Calculated properties

Mg$_{4}$TiSiO$_{8}$ (P3m1, no. 156); GGA-PBEsol; a: 5.976 Å; c-axis lattice parameter: 4.926 Å
dipotassium sulfide (Fm$\bar{3}$m, no. 225); GGA-PBEsol; a: 7.343 Å; vs lab value: a = 7.38 Å (C1 (fluorite or antifluorite type))
half-Heusler ScNiSb (F-43m), Ag substituting for Ni, 12.5% Ag; r²SCAN; a: 6.136 Å; avg. dopant–NN distance (8 neighbors): 2.760 Å; relative change in volume per atom: 2.580 %
LiAg$_{2}$Br$_{3}$ (P2/m, no. 10); GGA-PBEsol; a: 5.628 Å; cell parameter along the b axis: 5.629 Å; c-axis lattice parameter: 8.897 Å
GaAlNAs (R3m); GGA-PBE; a: 3.549 Å; c-axis lattice parameter: 18.25 Å; mass density: 4.646 g/cm^3; mean nearest-neighbour (NN) spacing: 2.110 Å; shortest nearest-neighbor distance: 1.997 Å
TaNb$_{5}$C$_{2}$N$_{4}$ (P1, no. 1); GGA-PBEsol; a: 2.994 Å; cell parameter along the b axis: 5.454 Å; c-axis lattice parameter: 7.920 Å
CuCr2Se4 (I41/amd), Sb substituting for Cu, 1 in 4; GGA-PBEsol; a: 7.360 Å; c-axis lattice parameter: 10.40 Å; avg. dopant–NN distance (4 neighbors): 2.647 Å; relative change in volume per atom: 5.474 %
Ti$_{6}$Ir$_{7}$Al$_{16}$ (Fm$\bar{3}$m, no. 225), Sn at the Al position (9-fold site), 1 of 16 replaced; GGA-PBE; a: 12.23 Å; avg. dopant–NN distance (9 neighbors): 2.753 Å; relative change in volume per atom: 1.896 %
InGaSTe, two-dimensional crystal; GGA-PBE; a: 4.027 Å; mean nearest-neighbour (NN) spacing: 2.618 Å; z$_{max}$ − z$_{min}$ of the atomic positions: 5.079 Å; average bond length from S to its 3 closest atoms: 2.574 Å
LaNiBN (P4/nmm, no. 129), Fe at the Ni position, 1 of 8 replaced; GGA-PBE; a: 3.737 Å; c-axis lattice parameter: 7.486 Å; avg. dopant–NN distance (4 neighbors): 2.082 Å; relative change in volume per atom: -0.212 %
HfSSe (P3m1, no. 156); PBE+D3(BJ); a: 3.657 Å; c-axis lattice parameter: 17.76 Å; mass density: 7.010 g/cm^3; mean nearest-neighbour (NN) spacing: 2.579 Å; average interlayer distance d: 5.921 Å
NaCrSSe (R3m); GGA-PBE; a: 3.681 Å; c-axis lattice parameter: 20.03 Å; mass density: 3.942 g/cm^3; mean nearest-neighbour (NN) spacing: 2.579 Å; shortest nearest-neighbor distance: 2.461 Å
C3Si (P3m1); r²SCAN; a: 2.819 Å; c-axis lattice parameter: 4.710 Å
MnFeCoNi$_{5}$ (P4/mmm, no. 123), Zn at the Mn position, 1 of 4 replaced; GGA-PBEsol; a: 3.487 Å; c-axis lattice parameter: 7.039 Å; avg. dopant–NN distance (12 neighbors): 2.495 Å; relative change in volume per atom: -0.036 %
BaSrAl$_{8}$ (C2/m, no. 12), In at the Al position (site 3 of 3), 1 of 24 replaced; GGA-PBE; a: 6.381 Å; cell parameter along the b axis: 11.40 Å; c-axis lattice parameter: 6.402 Å; avg. dopant–NN distance (5 neighbors): 2.815 Å; relative change in volume per atom: 1.315 %
ScIn$_{3}$N$_{4}$ (Pm, no. 6), Hf at the Sc position, 1 of 4 replaced; r²SCAN; a: 5.669 Å; cell parameter along the b axis: 3.558 Å; c-axis lattice parameter: 6.137 Å; avg. dopant–NN distance (4 neighbors): 2.064 Å; relative change in volume per atom: 0.818 %